First-principles data

crystal & system & functional & remark & result \\
\hline
a free-standing (101) film of 6 cation layers cut from tetragonal (P42/nmc) Hf0.5Zr0.5O2 & indexed on a 3.6 × 3.6 × 5.2 Å cell, Hf and Zr in alternate planes, 1×2 cell, bare & r2SCAN+rVV10 & not checked against measurements & average bond length of 2-fold coordinated O at the surface with the higher vacuum level 2.08 angstrom; ⟨q$_{Bader}$⟩ of O bound to 2 cations at the higher-E$_{vac}$ surface -1.31 e; average bond length of 3-fold coordinated O at the surface with the higher vacuum level 2.20 angstrom; ⟨q$_{Bader}$⟩ of O bound to 3 cations at the higher-E$_{vac}$ surface -1.35 e; average bond length of 4-fold coordinated O at the surface with the higher vacuum level 2.21 angstrom; ⟨q$_{Bader}$⟩ of O bound to 4 cations at the higher-E$_{vac}$ surface -1.34 e \\
unsupported 5-cation-layer (101) slab cleaved from ferroelectric o-HfO$_2$ (Pca21) & uncapped clean surfaces, c-axis polar & r2SCAN+rVV10 & not checked against measurements; it may have no barrier to the lower form; only metastable & average bond length of 2-fold coordinated O at the negative polar surface 1.98 angstrom; average Bader charge of O bonded to 2 cations at the negative polar face -1.24 e; average bond length of 3-fold coordinated O at the negative polar surface 2.12 angstrom; average Bader charge of O bonded to 3 cations at the negative polar face -1.30 e \\
unsupported 5-cation-layer (111) slab cleaved from ferroelectric o-ZrO$_2$ (Pca21) & polar axis [001], 46 Å² surface cell with 1 × (N substituted for O on the P+ surface, H⁺ adsorbed on the P− surface) & r2SCAN+rVV10 & not checked against measurements & mean cation–O bond length for 2-coordinate O on the positively polarized surface 2.05 angstrom; average Bader charge of O_2c on the P+ surface -1.31 e; mean cation–O bond length for 3-coordinate O on the positively polarized surface 2.16 angstrom; average Bader charge of O_3c on the P+ surface -1.35 e; mean cation–O bond length for 4-coordinate O on the positively polarized surface 2.18 angstrom; average Bader charge of O_4c on the P+ surface -1.36 e \\
a free-standing (110) film of 3 cation layers cut from rutile (P42/mnm) SnO2 & bare & r2SCAN+rVV10 & not checked against measurements & average bond length of 2-fold coordinated surface O 1.98 angstrom; average Bader charge of 2-fold coordinated surface O -1.21 e; average bond length of 3-fold coordinated surface O 2.06 angstrom; average Bader charge of 3-fold coordinated surface O -1.26 e \\
a free-standing (001) film of 7 cation layers cut from brookite (Pbca) TiO2 & indexed on a 9.2 × 5.4 × 5.1 Å cell, bare & r2SCAN+rVV10 & not checked against measurements & average bond length of 2-fold coordinated surface O 1.83 angstrom; average Bader charge of 2-fold coordinated surface O -1.12 e \\